Q: What does BEEF-vdW on rev-vdW-DF2 geometries give for an ordered monolayer of the phosphonic acid C12H11O3P (R-PO(OH)2 → RPO3H* + H*, R = biphenyl-4-yl, H* on a surface anion) on bare AlN(10-10) (remark: not checked against measurements; a small difference, which magnifies errors; at one density or more, protons moved, so the layer isn't quite the equation's product)?
A: The differential reaction energy per molecule from 2.59 to 3.24 molecules/nm² (negative = favorable) is -7.6 eV.

Q: What does BEEF-vdW on rev-vdW-DF2 geometries give for an ordered monolayer of the carboxylic acid C5H10O2 (R-COOH → RCOO* + ½ H2, R = butyl) on pristine Ti(0001) (remark: not checked against measurements; r2SCAN+rVV10's magnetism here may be an artefact; a small difference, which magnifies errors; at one density or more, a carboxylate has bent over, and binds through its carbon too; at one density or more, without spin, though the layer may be magnetic)?
A: The differential reaction energy per molecule from 3.85 to 4.49 molecules/nm² (negative = favorable) is -4.2 eV and the differential reaction energy per molecule from 4.49 to 5.39 molecules/nm² (negative = favorable) is -1.6 eV.